Simulation summary

AlClF adsorbed on Al-terminated D023-ZrAl3(110)
functional: rev-vdW-DF2
nearest-neighbour Al_ads–Zr_surf distance: 2.74 Å
shortest Al-Al bond length at the adsorbate/surface interface: 2.81 Å
nearest-neighbour F_ads–Al_surf distance: 1.91 Å
Al–Cl bond length in the adsorbate: 2.13 Å
Al–F bond length in the adsorbate: 1.84 Å